Calculated properties

Calculations on substitutional In on the Ru site in amorphous Ru₇₂B₂₈ (mean over sites) with r2SCAN meta-GGA (remark: this method missed its lab check; a learned potential made the glass; some hops differ from the host atom's; only 1 site gave a value; sites were chosen for an easy hop of the host's atom) yield a relative activation energy for vacancy hopping vs Ru (barrier difference less binding) of -1.47 eV.
Calculations on C diffusion along the coincidence interface of Ir(111) with N-terminated WC-type TaN(0001) (matched at 16:13 surface cells, rotated by 13.9°, TaN strained by 2.7% and 2.7%) with RPBE (remark: the same calculation in r2SCAN missed its lab check; an idealized interface) yield a relative stability of substitutional C (energy above the lowest-energy C state there) of 0.00 eV and an energy of interstitial C above the most favourable C configuration there of 0.48 eV.
Calculations on a (0001) slab in vacuum with 6 cation layers cleaved from bulk wurtzite GaN (space group P6_3mc) (2×2 cell, with 4 × (OH⁻ added on the positive face and H⁺ added on the negative face) per 35 Å² cell) with r2SCAN+rVV10 (remark: not checked against measurements; the relaxation didn't fully converge) yield an average nearest-neighbour bond length in cation plane 1 starting from the polarisation's positive face of 2.063 Å, an average nearest-neighbour bond length in cation plane 2 starting from the polarisation's positive face of 1.921 Å, an average nearest-neighbour bond length in cation plane 3 starting from the polarisation's positive face of 1.950 Å, an average nearest-neighbour bond length in cation plane 4 starting from the polarisation's positive face of 1.950 Å, an average nearest-neighbour bond length in cation plane 5 starting from the polarisation's positive face of 1.952 Å and an average nearest-neighbour bond length in cation plane 6 starting from the polarisation's positive face of 1.939 Å.
Calculations on the reaction Pt(CH3)3Cp(g) → Pt(s) + 4 C2H2(g) + 3 H2(g) with optB88-vdW//rev-vdW-DF2 (remark: this method missed its lab check, putting depositions too far uphill) yield a ZPE-uncorrected reaction energy (electronic energies only) of 8.42 eV, a Gibbs free energy of reaction at 200 °C and 1 bar partial pressure of each gas of 3.53 eV, a Gibbs free energy of reaction at 300 °C and 1 bar partial pressure of each gas of 2.69 eV and a Gibbs free energy of reaction at 400 °C and 1 bar partial pressure of each gas of 1.85 eV.
Calculations on one impact of a neutral 50 eV Ar atom on clean (100) surface of germanium with buckled dimers in a p(2×2) arrangement (incident along the normal, aimed at a point 0.1 Å from the middle of the widest gap between the top atoms, on a line that passes 1.88 Å from Ge 1.6 Å below the top and 0.26 Å from Ge 3.0 Å below the top, slab at 0 K) with r2SCAN+rVV10 on r2SCAN geometries (remark: not checked against measurements; not converged with the k-mesh; one trajectory, not a mean; too near zero to tell its sign) yield a residual energy change ΔE (relaxed slab and departed species at rest minus unperturbed slab and free projectile) of 0.30 eV.
With ωB97X-D3(BJ), we obtain for the transition state of the gas-phase silylation Ni(acac)2 + SiH2Cl2 → Ni(SiHCl2)(acac) + Hacac (singlet path; Hacac: acetylacetone (enol), acac: acetylacetonate) a H···O separation in the nascent bond of 1.47 Å and a Mayer bond order (MBO) of the H–O bond being formed of 0.21.
Calculations on N on O's site near the interface of Al2O3 on Al0.25Ga0.75N(0001) (1.7 Å into the amorphous Al2O3 from interface 2, the N face, (000-1), of Al0.25Ga0.75N against Al2O3, at a site bonded to 3 Al) with HISS (remark: one site in one model; the defect moves or rebonds away from this site; the same calculation in HSE06 missed its lab check) yield a 0/-1 CTL relative to the Al₀.₂₅Ga₀.₇₅N VBM of 1.84 eV.
Calculations on an ordered monolayer of the sulfonic acid C10H5F17O3S (R-SO3H → RSO3* + ½ H2, R = 1H,1H,2H,2H-perfluorodecyl) on pristine (100) facet of Cu (2.25 molecules per nm², 1 per cell) with optB88-vdW on rev-vdW-DF2 geometries (remark: not checked against measurements; noisy by about 0.05 eV) yield a Φ_bare of 4.85 eV.
With r2SCAN+rVV10 on r2SCAN geometries, we obtain for cleavage on the (101) plane of Bi2O2Se (space group I4/mmm) (anti-ThCr2Si2-type structure, cut between atomic planes 1.10 Å apart, with Bi outermost on both sides) (remark: not checked against measurements) a relaxed cleavage energy (sum over both faces, 1×1 cell) of 1.337 J/m², a rigid decohesion energy (sum over both surfaces, no relaxation) of 2.10 J/m² and a maximum traction under rigid separation (estimated at the r2SCAN peak-traction opening) of 11.5 GPa.
Calculations on an O vacancy near the interface of orthorhombic Hf0.5Zr0.5O2(100) on amorphous SiO2 (0.6 Å into the amorphous SiO2 from interface 1) with HISS (remark: one site in one model; shallow levels aren't counted; includes a wider rearrangement of the stack) yield a thermodynamically stable charge state at E_F = E_VBM of orthorhombic Hf₀.₅Zr₀.₅O₂ of 2 e.
Calculations on atomic H adsorbed on Al/Ni-terminated NiAl(110) precovered with 2.4 dmap per nm² (1.64 nm² cell, dmap: 1-dimethylamino-2-propoxide) with r2SCAN+rVV10//rev-vdW-DF2 (remark: the same calculation in rev-vdW-DF2 missed its lab check on clean surfaces; the layer rearranges into a lower form than its reference) yield a formation energy E_f with respect to gaseous H₂ of -0.47 eV.
With r2SCAN+rVV10, we obtain for V_Se with an added F in the near-interface region of amorphous Al₂O₃ on a WSe₂ monolayer (1.6 Å into the monolayer WSe2 from interface 1) (remark: one site in one model; not checked against measurements) an energy released on binding a free F atom, Fermi level at the conduction band minimum of monolayer WSe₂ of 6.04 eV.
With r2SCAN molecular dynamics, we obtain for one impact of a neutral 25 eV Ar atom on β-Si₃N₄(0001) (6.0 NH₂/nm², 6.0 NH/nm²) after adding 5.3 HCl/nm² (incident along the normal, aimed at a point 0.1 Å from the highest Si atom, on a line that passes 1.22 Å from H 4.1 Å above the top and 0.33 Å from H 3.1 Å above the top, slab at 0 K, depths below the host's highest atom, negative above it) (remark: the total energy wasn't well conserved; one trajectory, not a mean) an E_k(slab) after 35.6 fs of 12.82 eV, an E_k(slab) after 45.7 fs of 13.30 eV, an E_k(slab) after 82.1 fs of 10.85 eV, an E_k(slab) after 158.3 fs of 8.58 eV, an E_k(slab) after 228.5 fs of 8.47 eV and an E_k(slab) after 271.9 fs of 7.04 eV.
Calculations on a surface Hf atom (bonded to 5 F and 3 O; 2.1 Å below the adsorbate-free surface's top heavy atom; one of 2 alike) beside intact adsorbed TiCl4 on fluorinated monoclinic HfO2(-111), with 18.3 F per nm² (coverage 0.76 per nm²) with HSE06 ΔSCF on r2SCAN+rVV10 geometries (remark: its lab check passed, but had no case like this; the surface is metastable, as it has a lower form; partly dissociated, with a bond stretched by over 18%; a bond of the surface opens; less sure for a transition metal in a compound) yield a XPS chemical shift of Hf 4f7/2 from the substrate component of 0.49 eV.
With ωB97M-V/SMD//B3LYP-D4, we obtain for the second transition state in the aqueous cleavage of the B-N bond of B(NH2)2-NHB(NH2)2 (a cluster model of boron nitride) by HF2⁻ (3 further explicit waters, etchant at 1 mol/L, associative path; at this point: H transfer) a Wiberg bond index of the B–N bond to the leaving group of 0.73, an IAO net charge q(B) of the central atom of 0.84 e and an intrinsic atomic orbital (IAO) charge of the departing nitrogen of -0.78 e.
With rev-vdW-DF2, we obtain for the band of the symmetric N-C stretch of CH3 bonded to N (3 modes per cell) at the reacting site after the step Zr-O-H* + Hf(NMe2)4 → Zr-O-Hf(NMe2)3* + HNMe2 (earlier: ZrCl4 binds at O-H and loses Cl as HCl, then H2O replaces the grafted group's Cl with OH, releasing HCl (three times)) on α-cristobalite SiO₂(101) surface with 4.9 single silanol groups per nm² (1.6 nm² cell) (remark: not checked against measurements; the product may have lower forms) a per-cell infrared absorption intensity for light polarized normal to the surface of 120 km/mol.
Calculations on a single Al adatom on diamond(111) with one H on each top C atom with transition-state theory on rev-vdW-DF2 (remark: the same calculation in r2SCAN+rVV10 missed its lab check on barriers; the search for paths was incomplete; a lower point lies beside this saddle; the prefactor is assumed, and may be tenfold off; only a scale, as the barrier is under 3 kT) yield a single-path hopping rate in the most favorable direction at 25 °C of 4.9e+12 s⁻¹, a single-path hopping rate in the most favorable direction at 100 °C of 6.5e+12 s⁻¹, a single-path hopping rate in the most favorable direction at 250 °C of 9.5e+12 s⁻¹ and a single-path hopping rate in the most favorable direction at 400 °C of 1.3e+13 s⁻¹.
With rev-vdW-DF2//r2SCAN+rVV10, we obtain for the reaction AsH2C(CH3)3(g) → AsHC(CH3)3* + H* (dissociative adsorption) at the two atoms of one dimer (bare As and bare As) on clean InAs(001)-β2(2×4) (the dimer is a top one, 2.96 nm² cell) (remark: r2SCAN+rVV10 missed its lab check on barriers; the adsorbed state is at another site) a surface reaction barrier from the adsorbed reactant, E_act of 1.34 eV.
With PBEsol ΔSCF on r2SCAN+rVV10 geometries, we obtain for an N atom (in C6H18N3Sn; bonded to 2 C and Sn; one of 2 alike) of reacted Sn(NMe2)4 (split into C6H18N3Sn (on Ge and Si) and C2H6N (on Si)) on bare Si0.5Ge0.5(100), with buckled dimers (p(2×2)) (coverage 0.82 per nm²) (remark: its lab check passed, but had no case like this; one random arrangement of the alloy; other products may be lower) a N 1s binding energy (referenced to the vacuum level of the adsorbate-free surface, calibrated to one measured line) of 403.19 eV.
With LAK on r2SCAN geometries, we obtain for an O atom (bonded to 4 In at 2.13 to 2.29 Å) in In₂O₃ in the amorphous phase (defect-free, quenched sample 6) (remark: such values missed their lab check; a learned potential made the glass) a ¹⁷O quadrupolar coupling constant C_Q of -0.85 MHz.
Calculations on the reaction Ir(acac)(CO)2* → Ir(CO)2* + acac* on Ir(111) precovered with 11.2 Al per nm² (1.61 nm² cell, acac: acetylacetonate) with RPBE//rev-vdW-DF2 (remark: the surface itself rearranges; the layer rearranges into a higher form than its reference, and a lower one may exist; the search may have missed a lower arrangement of the layer; no saddle was found on the path; it binds differently on the clean surface) yield a difference in the proposed energy profile's maximum, precovered minus clean surface, with the gas phase as energy zero of -2.24 eV.
With RPBE//rev-vdW-DF2, we obtain for Mo(C₆H₆)₂(ads) → Mo(C₆H₆)(ads) + C₆H₆(ads) on Si-terminated MoSi₂(112) (tetragonal phase) precovered with 19.4×10¹⁴ Mo atoms/cm² (1.65 nm² cell) (remark: the surface itself rearranges; an adsorbed state may be short-lived; the barrier may be far too high, as the path may not begin at the reactant's lowest pose; only an estimate, as no saddle converged) a barrier height from the adsorbed reactant to the transition state of 1.84 eV.
With rev-vdW-DF2, we obtain for the elementary step *CH₃CCH → *CH₂CCH + *H on the Si/Ti-terminated (131) facet of TiSi₂ (C54 structure, a < b < c) a TS C···H distance (bond cleavage) of 1.63 Å, a rigid-slab imaginary frequency at the first-order saddle point, given as a positive number of 1000 cm⁻¹, a net Bader charge of the adsorbate at the transition state of -2.22 e and a zero-point energy correction to the forward activation energy of -0.20 eV.
Calculations on a shorted Hf₀.₅Zr₀.₅O₂-based FeCAP (Pca21 phase, (111) orientation) with Pt(111) electrodes (6 cation planes thick, ordered alloy, fcc Pt strained to fit the film, abrupt single-domain model, polarization counted from cubic fluorite, with Nb in place of all the outermost cations and 1/2 O added for each outermost cation at its top interface, polarized toward the top interface) with r2SCAN+rVV10 (remark: not checked against measurements; an electrode reconstructed; the film became distorted at an interface) yield a P_⊥(mid-film)/P_⊥(bulk) of 96 %.